Q: What does HSE06@PBE give for zinc-blende SiGe in F-43m?
A: The calculated smallest direct gap is 2.496 eV.

Task: estimate the MACE-MPA-0+D3(BJ) (machine-learned potential) result for MoSSe in P-6m2 (-1.6% biaxial strain in the (0001) plane).
Answer: volume 18.5 Å³ per atom

Task: estimate the MACE-MPA-0+D3(BJ) (machine-learned potential) result for a 2D sheet of BiSbTe<sub>3</sub> (remark: without LO-TO splitting).
Answer: top optical phonon 182 cm⁻¹

Q: What does PBE give for orthorhombic Fe<sub>3</sub>CoPdNi in Amm2 (uniaxially strained by +1.5% along [001])?
A: The density of states within about 0.2 eV of the Fermi level is 0.821 states/eV per atom, the spin polarisation near the Fermi level is -65.41 % and the largest spin moment on one atom is 2.772 μB.